First-principles data

[PBEsol] rock-salt TiN in Fm3̄m, no. 225, diffusion of the Re_{Ti}-Vac_{Ti} complex, path: the lowest for long-range travel (remark: a rival form or path lies close; not checked against measurements): ΔP_min, lowest principal value of the transition-state elastic dipole tensor less the orientational average of the ground-state one (P > 0 for expansion) = 0.9 eV, middle eigenvalue of ΔP = P_saddle − ⟨P_ground state⟩, with ⟨ ⟩ the average over orientations (positive for lattice expansion) = 8.6 eV, max. principal value of the migration dipole tensor, transition state minus orientational average of the ground state (> 0 for expansion) = 29.6 eV
[HSE06] CuAu-I ordered GaInAs₂, interstitial Zn (Znᵢ) diffusion, an ordered alloy, path: the lowest for long-range travel within one plane, charge +2 (remark: a rival form or path lies close; not checked against measurements): ΔP_min, lowest principal value of the transition-state elastic dipole tensor less the orientational average of the ground-state one (P > 0 for expansion) = -2.0 eV, middle eigenvalue of ΔP = P_saddle − ⟨P_ground state⟩, with ⟨ ⟩ the average over orientations (positive for lattice expansion) = -1.6 eV, max. principal value of the migration dipole tensor, transition state minus orientational average of the ground state (> 0 for expansion) = -1.4 eV
[r2SCAN] hexagonal La₂O₃ in P3̄m1, no. 164, diffusion of the Zr_{La}-Vac_{La} complex, path: the lowest for long-range travel within one plane, charge -2 (remark: a rival form or path lies close; not checked against measurements): ΔP_min, lowest principal value of the transition-state elastic dipole tensor less the orientational average of the ground-state one (P > 0 for expansion) = 2.8 eV, middle eigenvalue of ΔP = P_saddle − ⟨P_ground state⟩, with ⟨ ⟩ the average over orientations (positive for lattice expansion) = 6.4 eV, max. principal value of the migration dipole tensor, transition state minus orientational average of the ground state (> 0 for expansion) = 7.3 eV
[r2SCAN] hcp Ru in P6₃/mmc, no. 194, diffusion of the Mo_{Ru}-Vac_{Ru} complex, path: the lowest for long-range travel (remark: a rival form or path lies close; the same calculation in PBEsol missed its lab check): ΔP_min, lowest principal value of the transition-state elastic dipole tensor less the orientational average of the ground-state one (P > 0 for expansion) = 1.5 eV, middle eigenvalue of ΔP = P_saddle − ⟨P_ground state⟩, with ⟨ ⟩ the average over orientations (positive for lattice expansion) = 7.0 eV, max. principal value of the migration dipole tensor, transition state minus orientational average of the ground state (> 0 for expansion) = 10.3 eV
[PBEsol] monoclinic ZrO₂ in P2₁/c, no. 14, interstitial Ga (Gaᵢ) diffusion, path: the lowest for long-range travel along one line, charge +1 (remark: a rival form or path lies close; not checked against measurements): ΔP_min, lowest principal value of the transition-state elastic dipole tensor less the orientational average of the ground-state one (P > 0 for expansion) = 1.9 eV, middle eigenvalue of ΔP = P_saddle − ⟨P_ground state⟩, with ⟨ ⟩ the average over orientations (positive for lattice expansion) = 14.4 eV, max. principal value of the migration dipole tensor, transition state minus orientational average of the ground state (> 0 for expansion) = 17.8 eV
[r2SCAN] face-centered cubic Ir, diffusion of the Ge_{Ir}-Vac_{Ir} complex, path: the lowest for long-range travel (remark: the same calculation in PBEsol missed its lab check): ΔP_min, lowest principal value of the transition-state elastic dipole tensor less the orientational average of the ground-state one (P > 0 for expansion) = 0.9 eV, middle eigenvalue of ΔP = P_saddle − ⟨P_ground state⟩, with ⟨ ⟩ the average over orientations (positive for lattice expansion) = 3.4 eV, max. principal value of the migration dipole tensor, transition state minus orientational average of the ground state (> 0 for expansion) = 15.4 eV
[PBEsol] zircon-type ZrSiO₄, interstitial C (Cᵢ) diffusion, path: the lowest for long-range travel along one line, charge +4 (remark: a rival form or path lies close; not checked against measurements): ΔP_min, lowest principal value of the transition-state elastic dipole tensor less the orientational average of the ground-state one (P > 0 for expansion) = -10.7 eV, middle eigenvalue of ΔP = P_saddle − ⟨P_ground state⟩, with ⟨ ⟩ the average over orientations (positive for lattice expansion) = 4.9 eV, max. principal value of the migration dipole tensor, transition state minus orientational average of the ground state (> 0 for expansion) = 8.8 eV
[r2SCAN] monoclinic HfO₂ in P2₁/c, no. 14, interstitial S (Sᵢ) diffusion, path: the lowest for long-range travel within one plane, charge +2 (remark: a rival form or path lies close; not checked against measurements): ΔP_min, lowest principal value of the transition-state elastic dipole tensor less the orientational average of the ground-state one (P > 0 for expansion) = -1.3 eV, middle eigenvalue of ΔP = P_saddle − ⟨P_ground state⟩, with ⟨ ⟩ the average over orientations (positive for lattice expansion) = 9.2 eV, max. principal value of the migration dipole tensor, transition state minus orientational average of the ground state (> 0 for expansion) = 22.0 eV
[PBEsol] bixbyite In₂O₃, interstitial Ar (Arᵢ) diffusion, path: the lowest for long-range travel, charge 0 (remark: not checked against measurements): ΔP_min, lowest principal value of the transition-state elastic dipole tensor less the orientational average of the ground-state one (P > 0 for expansion) = -8.9 eV, middle eigenvalue of ΔP = P_saddle − ⟨P_ground state⟩, with ⟨ ⟩ the average over orientations (positive for lattice expansion) = 5.5 eV, max. principal value of the migration dipole tensor, transition state minus orientational average of the ground state (> 0 for expansion) = 7.5 eV
[r2SCAN] β-Ga₂O₃ in C2/m, no. 12, diffusion of the Mg_{Ga}-Vac_{Ga} complex, path: the lowest for long-range travel along one line, charge -4 (remark: the pair may not be bound; a rival form or path lies close; not checked against measurements): ΔP_min, lowest principal value of the transition-state elastic dipole tensor less the orientational average of the ground-state one (P > 0 for expansion) = -10.2 eV, middle eigenvalue of ΔP = P_saddle − ⟨P_ground state⟩, with ⟨ ⟩ the average over orientations (positive for lattice expansion) = -0.4 eV, max. principal value of the migration dipole tensor, transition state minus orientational average of the ground state (> 0 for expansion) = 2.9 eV
[PBEsol] cubic NiSi₂ in Fm3̄m, no. 225, diffusion of the B_{Si}-Vac_{Si} complex, path: the lowest for long-range travel (remark: not checked against measurements): ΔP_min, lowest principal value of the transition-state elastic dipole tensor less the orientational average of the ground-state one (P > 0 for expansion) = -4.0 eV, middle eigenvalue of ΔP = P_saddle − ⟨P_ground state⟩, with ⟨ ⟩ the average over orientations (positive for lattice expansion) = -2.6 eV, max. principal value of the migration dipole tensor, transition state minus orientational average of the ground state (> 0 for expansion) = 4.1 eV
[PBEsol] CaF2-type CoSi₂, diffusion of the Ge_{Si}-Vac_{Si} complex, path: the lowest for long-range travel (remark: a rival form or path lies close; not checked against measurements): ΔP_min, lowest principal value of the transition-state elastic dipole tensor less the orientational average of the ground-state one (P > 0 for expansion) = -4.1 eV, middle eigenvalue of ΔP = P_saddle − ⟨P_ground state⟩, with ⟨ ⟩ the average over orientations (positive for lattice expansion) = -1.3 eV, max. principal value of the migration dipole tensor, transition state minus orientational average of the ground state (> 0 for expansion) = 13.5 eV
[HSE06] diamond cubic Si in Fd3̄m, no. 227, interstitial Na (Naᵢ) diffusion, path: the lowest for long-range travel, charge +1 (remark: the same calculation in r2SCAN missed its lab check): ΔP_min, lowest principal value of the transition-state elastic dipole tensor less the orientational average of the ground-state one (P > 0 for expansion) = -5.1 eV, middle eigenvalue of ΔP = P_saddle − ⟨P_ground state⟩, with ⟨ ⟩ the average over orientations (positive for lattice expansion) = 5.7 eV, max. principal value of the migration dipole tensor, transition state minus orientational average of the ground state (> 0 for expansion) = 5.7 eV
[r2SCAN] cubic diamond (C), interstitial Cr (Crᵢ) diffusion, path: the lowest for long-range travel, charge 0 (remark: a rival form or path lies close; this method missed its lab check): ΔP_min, lowest principal value of the transition-state elastic dipole tensor less the orientational average of the ground-state one (P > 0 for expansion) = -16.1 eV, middle eigenvalue of ΔP = P_saddle − ⟨P_ground state⟩, with ⟨ ⟩ the average over orientations (positive for lattice expansion) = 8.3 eV, max. principal value of the migration dipole tensor, transition state minus orientational average of the ground state (> 0 for expansion) = 14.9 eV
[r2SCAN] fcc Rh, diffusion of the Ti_{Rh}-Vac_{Rh} complex, path: the lowest for long-range travel (remark: a rival form or path lies close; the same calculation in PBEsol missed its lab check): ΔP_min, lowest principal value of the transition-state elastic dipole tensor less the orientational average of the ground-state one (P > 0 for expansion) = 0.4 eV, middle eigenvalue of ΔP = P_saddle − ⟨P_ground state⟩, with ⟨ ⟩ the average over orientations (positive for lattice expansion) = 1.5 eV, max. principal value of the migration dipole tensor, transition state minus orientational average of the ground state (> 0 for expansion) = 12.0 eV
[r2SCAN] InGaZnO4 in P2/m, S migration by the interstitial mechanism, with its cations ordered, path: the lowest for long-range travel along one line, charge 0 (remark: a rival form or path lies close; not checked against measurements): ΔP_min, lowest principal value of the transition-state elastic dipole tensor less the orientational average of the ground-state one (P > 0 for expansion) = -10.2 eV, middle eigenvalue of ΔP = P_saddle − ⟨P_ground state⟩, with ⟨ ⟩ the average over orientations (positive for lattice expansion) = 2.1 eV, max. principal value of the migration dipole tensor, transition state minus orientational average of the ground state (> 0 for expansion) = 10.0 eV
[HSE06] monoclinic ZrHfO₄ in Pc, no. 7, interstitial Cu (Cuᵢ) diffusion, an ordered alloy, path: the lowest for long-range travel along one line, charge +1 (remark: a rival form or path lies close; not checked against measurements): ΔP_min, lowest principal value of the transition-state elastic dipole tensor less the orientational average of the ground-state one (P > 0 for expansion) = -2.8 eV, middle eigenvalue of ΔP = P_saddle − ⟨P_ground state⟩, with ⟨ ⟩ the average over orientations (positive for lattice expansion) = 1.9 eV, max. principal value of the migration dipole tensor, transition state minus orientational average of the ground state (> 0 for expansion) = 14.0 eV
[PBEsol] wurtzite AlN, diffusion of the C_{N}-Vac_{N} complex, path: the lowest for long-range travel within one plane, charge 0 (remark: a rival form or path lies close; not checked against measurements): ΔP_min, lowest principal value of the transition-state elastic dipole tensor less the orientational average of the ground-state one (P > 0 for expansion) = -0.9 eV, middle eigenvalue of ΔP = P_saddle − ⟨P_ground state⟩, with ⟨ ⟩ the average over orientations (positive for lattice expansion) = 1.1 eV, max. principal value of the migration dipole tensor, transition state minus orientational average of the ground state (> 0 for expansion) = 16.9 eV
[HSE06] cubic Y₂O₃ in Ia3̄, no. 206, interstitial Mg (Mgᵢ) diffusion, path: the lowest for long-range travel, charge +2 (remark: a rival form or path lies close; not checked against measurements): ΔP_min, lowest principal value of the transition-state elastic dipole tensor less the orientational average of the ground-state one (P > 0 for expansion) = -7.8 eV, middle eigenvalue of ΔP = P_saddle − ⟨P_ground state⟩, with ⟨ ⟩ the average over orientations (positive for lattice expansion) = 2.3 eV, max. principal value of the migration dipole tensor, transition state minus orientational average of the ground state (> 0 for expansion) = 4.5 eV
[r2SCAN] α-Al2O3 in R-3c, Ga migration by the vacancy mechanism, path: the lowest for long-range travel, on Al's site, paired with a vacancy of Al, charge -3 (remark: a rival form or path lies close; not checked against measurements): ΔP_min, lowest principal value of the transition-state elastic dipole tensor less the orientational average of the ground-state one (P > 0 for expansion) = -1.2 eV, middle eigenvalue of ΔP = P_saddle − ⟨P_ground state⟩, with ⟨ ⟩ the average over orientations (positive for lattice expansion) = 6.4 eV, max. principal value of the migration dipole tensor, transition state minus orientational average of the ground state (> 0 for expansion) = 19.7 eV
[RPBE] fcc Al, diffusion of the Zn_{Al}-Vac_{Al} complex, path: the lowest for long-range travel (remark: a rival form or path lies close; the same calculation in PBEsol missed its lab check): ΔP_min, lowest principal value of the transition-state elastic dipole tensor less the orientational average of the ground-state one (P > 0 for expansion) = -0.1 eV, middle eigenvalue of ΔP = P_saddle − ⟨P_ground state⟩, with ⟨ ⟩ the average over orientations (positive for lattice expansion) = 0.4 eV, max. principal value of the migration dipole tensor, transition state minus orientational average of the ground state (> 0 for expansion) = 3.9 eV
[HSE06] 4H-SiC in P63mc, Se migration by the vacancy mechanism, path: the lowest for long-range travel within one plane, on Si's site, paired with a vacancy of Si, charge +1 (remark: a rival form or path lies close; the supercell may bias an open shell's anisotropy; not checked against measurements): ΔP_min, lowest principal value of the transition-state elastic dipole tensor less the orientational average of the ground-state one (P > 0 for expansion) = 8.5 eV, middle eigenvalue of ΔP = P_saddle − ⟨P_ground state⟩, with ⟨ ⟩ the average over orientations (positive for lattice expansion) = 10.3 eV, max. principal value of the migration dipole tensor, transition state minus orientational average of the ground state (> 0 for expansion) = 27.0 eV
[r2SCAN] zinc-blende GaAs, interstitial Mn (Mnᵢ) diffusion, path: the lowest for long-range travel, charge +2 (remark: this method missed its lab check): ΔP_min, lowest principal value of the transition-state elastic dipole tensor less the orientational average of the ground-state one (P > 0 for expansion) = 0.3 eV, middle eigenvalue of ΔP = P_saddle − ⟨P_ground state⟩, with ⟨ ⟩ the average over orientations (positive for lattice expansion) = 2.4 eV, max. principal value of the migration dipole tensor, transition state minus orientational average of the ground state (> 0 for expansion) = 2.4 eV
[r2SCAN] B4 ZnO, interstitial Ag (Agᵢ) diffusion, path: the lowest for long-range travel within one plane, charge +1 (remark: a rival form or path lies close; not checked against measurements): ΔP_min, lowest principal value of the transition-state elastic dipole tensor less the orientational average of the ground-state one (P > 0 for expansion) = 2.2 eV, middle eigenvalue of ΔP = P_saddle − ⟨P_ground state⟩, with ⟨ ⟩ the average over orientations (positive for lattice expansion) = 3.3 eV, max. principal value of the migration dipole tensor, transition state minus orientational average of the ground state (> 0 for expansion) = 3.4 eV